Computed values

Ta₃NbTi₂C₆ (tantalum niobium titanium carbide) (Pm) by DFT-PBE => theoretical band gap 0.0 eV
CsCl-type LiAg (Pm3̄m) by DFT-PBEsol => theoretical band gap 0.0 eV
CdB₂HfO₆ (R3̄), +0.8% biaxial strain in the (0001) plane by DFT-PBE => theoretical band gap 4.0 eV
WPtSe₄ (tungsten platinum selenide) (P2/m), at 1.5 GPa by r2SCAN+rVV10 => theoretical band gap 0.0 eV